DFT results

Calculations on Y4C2Se in R-3m with vdW-DF3-opt2 yield a formation energy of -0.87 eV/atom. With r2SCAN, we obtain for the (001) NdLaCa<sub>2</sub>O<sub>4</sub> surface in #74 a surface energy of 0.82 J/m2. With r2SCAN, for the best-conducting or the mean polarisation, we obtain for KCaTa2O6 in Pmn21 an energy of the lowest plasmon for the best-conducting or the mean polarisation of 1.84 eV. Calculations on zincblende manganous sulfide with r2SCAN yield a largest atomic moment of 4.12 μB, a magnetisation of 0.00 T and a lead of parallel spins over the best other order of -195 meV per magnetic atom. As measured, MnS (F-43m) has an ordered moment of 5 μB (β, for Mn, 4.7 K). Calculations on AlOs<sub>4</sub>Si<sub>3</sub> in #146 with r2SCAN yield a density of 13.46 g/cm³, an energy above competing phases of 31 meV/atom, a cohesive energy of 6.61 eV/atom and a states at Fermi level of 0.43 per eV per atom. With HSE06, we obtain for V<sub>2</sub>Cr<sub>3</sub>TlS<sub>8</sub> in #8 a theoretical band gap of 1.66 eV. With HSE06, we obtain for LuZnAlC2 in P3m1 a formation energy of -0.20 eV/atom. With r2SCAN+rVV10, we obtain for the (101) SnCdAsP surface in #24 a surface energy of 0.78 J/m2. Calculations on indium(II) sulfide in #160 with r2SCAN+rVV10 yield a density of 4.63 g/cm³ and a cohesive energy of 3.54 eV/atom. Experiment gives InS (Pnnm) a density of 5.18 g/cm³. With r2SCAN, we obtain for the (110) surface of Na2GaAlSn4 in P21 a surface energy of 0.54 J/m2. Calculations on GaY<sub>4</sub>La<sub>2</sub>Li<sub>2</sub> in #139 with r2SCAN yield a formation energy of -0.10 eV/atom. With r2SCAN, we obtain for the (010) rubidium bismuth double molybdate surface in #14 a surface energy of 0.25 J/m2. Calculations on SrCsH<sub>3</sub> in #221 with r2SCAN yield a formation energy of -0.48 eV/atom. Calculations on Ta<sub>2</sub>Ti<sub>2</sub>SrBa<sub>2</sub>NaO<sub>12</sub> in #115 with r2SCAN yield an energy above competing phases of 12 meV/atom and a states at Fermi level of 0.20 per eV per atom. With r2SCAN, we obtain for WNbO<sub>4</sub> in #109 a ratio of the second-greatest to the greatest of the three principal plasma energies of 1, a share of sunlight that a flat surface absorbs of 62 %, a transmittance of daylight through a film 10 nm thick of 54 %, a plasmonic quality −ε1/ε2 at 633 nm of 0.00, a reflectance at 633 nm of 28 % and a contrast of the reflectance between polarisations at 633 nm of 16 points. With r2SCAN, we obtain for NiKF<sub>5</sub> in #33 (no spin) a volume of 14.1 Å³/atom.